First-principles data

Calculations on BaTi4Se8 (R-3m) with r2SCAN with spin–orbit coupling yield a magnetic anisotropy energy density of -0.075 MJ/m³, a MAE of -0.041 meV per magnetic atom and a magnetic polarization J (spin only) of 0.06 T.
Calculations on NbK$_2$Si$_6$O$_{15}$ (P$\bar{1}$) with r2SCAN yield a magnetization M of 0.04 Bohr magnetons per atom.